Computed values

Calculations on Co2Fe3Ni3 [P4mm] with HSE yield a theoretical band gap of 0.0 eV.
Calculations on the neutral Co vacancy (site 1 of 2) in IrCo6Ni [P-6m2, #187] (24-atom supercell, referenced to the pure elements) with GGA-PBEsol yield a formation energy of 2.1 eV.
With r²SCAN, we obtain for the (001) surface of HfPdAu2 [Pmmn] (5.0 Å film) a surface energy of 1.3 J/m².
With rev-vdW-DF2, we obtain for HfWNbC3 [P3m1, #156] a density of states within about 0.4 eV of the Fermi level of 0.350 states/eV per atom.
With HSE, we obtain for ZnGa2Se4 [Fd-3m] a formation energy of -0.6 eV per atom.
With r²SCAN, we obtain for WRuNi2 [P4/mmm, #123] a theoretical band gap of 0.0 eV.
Calculations on FrK2As [Fm-3m, #225] with r²SCAN yield a volume of 37 Å³ per atom.
With HSE, we obtain for the (11-20) surface plane of CdInAsS [R3m, #160] (film 10.6 angstroms in thickness) a theoretical band gap of 1.8 eV.
With HSE, we obtain for Ti5Co [P6_3/mmc, #194] a density of states within about 0.4 eV of the Fermi level of 0.899 states/eV per atom.
Calculations on Ta2Mo3CrN6 [C2/m, #12] with GGA-PBEsol yield a formation energy of -0.8 eV per atom.
With MACE-MPA-0 (machine-learned potential), we obtain for Ti4C3O [Pm-3m, #221] an elastic Debye temperature of 929.0 K.
With HSE, we obtain for SrCaAuO2Cl [P2/m] a density of 5.247 g/cm³, a mean distance to the nearest neighbour of 2.285 Å, a lattice constant a of 6.770 Å, a lattice constant b of 3.894 Å, a lattice constant c of 9.680 Å and a β of the conventional cell of 103.5 °.
Calculations on Se on the Br site in HfCl2Br2 [P2/c, #13] (1-in-12 replacement) with GGA-PBEsol yield a theoretical widest gap near the Fermi level of 2.017 eV and a theoretical gap between filled and empty levels of 0.379 eV.
Calculations on ordered Rb2Zr0.5Ti0.5Sb2 [I222, #23] with r²SCAN yield a formation energy of -0.6 eV per atom.
Calculations on InGa2BNP3 [P1, #1] with PBEsol+D3(BJ) (remark: doubtful: it includes the strain energy of another functional's geometry) yield a formation energy of -0.2 eV per atom.
With HSE, we obtain for KCa2BiO5 [Immm, #71] a density of 4.895 g/cm³, a mean distance to the nearest neighbour of 2.212 Å, a lattice constant a of 4.152 Å, a lattice constant b of 6.021 Å, a lattice constant c of 11.08 Å and a mean distance from Ca to its 7 nearest neighbours of 2.504 Å.